- hexagonal pentatitanium trisilicide in P6₃/mcm, diffusion of interstitial sulfur, along [001], the fastest diffusion direction, p(H₂S) = p(H₂) = 1 bar, assuming a dilute solution and no compound formation: RPBE + harmonic transition-state theory on rescaled r2SCAN geometries and vibrations (remark: not checked against measurements; a lower path may have been missed; beyond the dilute limit, so only a formal value) common logarithm of the permeability coefficient in atoms per metre per second at 100 °C 9.3, common logarithm of the permeability coefficient in atoms per metre per second at 400 °C 13.6, common logarithm of the permeability coefficient in atoms per metre per second at 800 °C 15.7
- trigonal diniobium nitride in P3̄1m, diffusion of interstitial carbon, C on the N site with that N atom displaced, fastest direction, in the (001) plane, 1 bar each of CH₄ and H₂, dilute limit, no compound formation: r2SCAN+rVV10 + harmonic transition-state theory on rescaled r2SCAN geometries and vibrations (remark: not checked against measurements; the lowest interstitial has a host atom off its site, which may take a high barrier to reach; in the undisturbed crystal it would dissolve less, bind to vacancies more strongly and perhaps move faster; reaching this path from the most stable site may cost more; beyond the dilute limit, so only a formal value) common logarithm of the permeability coefficient in atoms per metre per second at 100 °C -17.4, common logarithm of the permeability coefficient in atoms per metre per second at 400 °C 2.6, common logarithm of the permeability coefficient in atoms per metre per second at 800 °C 12.1
- cubic cobalt disilicide in Fm3̄m, diffusion of interstitial boron, B on the Co sublattice in equilibrium, displaced Co ejected, ambient 1 bar B₂H₆ plus 1 bar H₂, dilute-limit, compound formation neglected: RPBE + harmonic transition-state theory on rescaled r2SCAN geometries and vibrations (remark: not checked against measurements; the lowest interstitial has a host atom off its site, which may take a high barrier to reach; in the undisturbed crystal it would dissolve less, bind to vacancies much more strongly and perhaps move faster; reaching this path from the most stable site may cost more) common logarithm of the permeability coefficient in atoms per metre per second at 100 °C -10.4
- hexagonal titanium in P6₃/mmc, diffusion of interstitial nitrogen, highest-D direction, (001) in-plane, exposed to NH₃ and H₂ each at 1 bar, Henrian behavior and no compound precipitation assumed: r2SCAN+rVV10 + harmonic transition-state theory on rescaled r2SCAN geometries and vibrations (remark: the same calculation in r2SCAN missed its lab check on diffusivities; beyond the dilute limit, so only a formal value) common logarithm of the permeability coefficient in atoms per metre per second at 100 °C 40.5, common logarithm of the permeability coefficient in atoms per metre per second at 400 °C 33.3, common logarithm of the permeability coefficient in atoms per metre per second at 800 °C 30.2
- TaN in P-62m, C migration by the interstitial mechanism, at rest C takes a site of N and pushes that atom out, in the fastest direction, along [001], under 1 bar each of CH4 and H2, as if the solution stayed dilute and no compound formed: r2SCAN+rVV10 + harmonic transition-state theory on rescaled r2SCAN geometries and vibrations (remark: not checked against measurements; the lowest interstitial has a host atom off its site, which may take a high barrier to reach; in the undisturbed crystal it would dissolve less, bind to vacancies much more strongly and perhaps move faster; one saddle of the network is mostly a move of host atoms, with an assumed prefactor; a lower path may have been missed; reaching this path from the most stable site may cost more) common logarithm of the permeability coefficient in atoms per metre per second at 100 °C -76.7, common logarithm of the permeability coefficient in atoms per metre per second at 400 °C -30.3, common logarithm of the permeability coefficient in atoms per metre per second at 800 °C -8.5
- NbC in Fm-3m, Cl migration by the interstitial mechanism, at rest Cl takes a site of C and pushes that atom out, under 1 bar each of HCl and H2, as if the solution stayed dilute and no compound formed: r2SCAN + harmonic transition-state theory (remark: not checked against measurements; the defect's cell may have distorted, which slightly raises its energy; the small cell strains the interstitial, raising its energy; the small cell strains the saddle, raising its energy; a lower path may have been missed; reaching this path from the most stable site may cost more) common logarithm of the permeability coefficient in atoms per metre per second at 100 °C -142.4, common logarithm of the permeability coefficient in atoms per metre per second at 400 °C -71.3, common logarithm of the permeability coefficient in atoms per metre per second at 800 °C -38.3
- TiSi2 in Cmcm, P migration by the interstitial mechanism, at rest P takes a site of Si and pushes that atom out, in the fastest direction, along [001], under 1 bar of P2, as if the solution stayed dilute and no compound formed: r2SCAN+rVV10 + harmonic transition-state theory on rescaled r2SCAN geometries and vibrations (remark: not checked against measurements; the lowest interstitial has a host atom off its site, which may take a high barrier to reach; in the undisturbed crystal it would dissolve less, bind to vacancies more strongly and perhaps move faster; one saddle of the network is mostly a move of host atoms, with an assumed prefactor; a lower path may have been missed; reaching this path from the most stable site may cost more) common logarithm of the permeability coefficient in atoms per metre per second at 100 °C -40.3, common logarithm of the permeability coefficient in atoms per metre per second at 400 °C -14.8, common logarithm of the permeability coefficient in atoms per metre per second at 800 °C -2.8
- cubic nickel disilicide in Fm3̄m, diffusion of interstitial carbon, CH₄/H₂ atmosphere at 1 bar per gas, treated as a dilute solid solution with no compound precipitation: PBEsol + harmonic transition-state theory on rescaled r2SCAN geometries and vibrations (remark: not checked against measurements) common logarithm of the permeability coefficient in atoms per metre per second at 100 °C -36.6, common logarithm of the permeability coefficient in atoms per metre per second at 400 °C -7.7, common logarithm of the permeability coefficient in atoms per metre per second at 800 °C 5.9
- hexagonal niobium disilicide in P6₂22, diffusion of interstitial hydrogen, fastest diffusion direction [001], 1 bar H₂, dilute limit assumed, tunneling and compound formation neglected: r2SCAN+rVV10 + harmonic transition-state theory on rescaled r2SCAN geometries and vibrations (remark: not checked against measurements) common logarithm of the permeability coefficient in atoms per metre per second at 100 °C 2.2, common logarithm of the permeability coefficient in atoms per metre per second at 400 °C 9.9, common logarithm of the permeability coefficient in atoms per metre per second at 800 °C 13.6
- cubic platinum in Fm3̄m, diffusion of interstitial iodine, I displaces a lattice Pt atom and takes its site en route, HI and H₂ partial pressures of 1 bar each, dilute-solution approximation, compound formation neglected: r2SCAN+rVV10 + harmonic transition-state theory on rescaled r2SCAN geometries and vibrations (remark: not checked against measurements; run without spin, though r2SCAN would give the crystal moments; the small cell strains the interstitial, raising its energy; the small cell strains the saddle, raising its energy; one saddle of the network is mostly a move of host atoms, with an assumed prefactor) common logarithm of the permeability coefficient in atoms per metre per second at 100 °C -91.7, common logarithm of the permeability coefficient in atoms per metre per second at 400 °C -42.9, common logarithm of the permeability coefficient in atoms per metre per second at 800 °C -20.2
- cubic trimolybdenum silicide in Pm3̄n, diffusion of interstitial phosphorus, at 1 bar P2, assuming a dilute solution and no compound formation: PBEsol + harmonic transition-state theory on rescaled r2SCAN geometries and vibrations (remark: not checked against measurements) common logarithm of the permeability coefficient in atoms per metre per second at 100 °C -39.8, common logarithm of the permeability coefficient in atoms per metre per second at 400 °C -14.3, common logarithm of the permeability coefficient in atoms per metre per second at 800 °C -2.5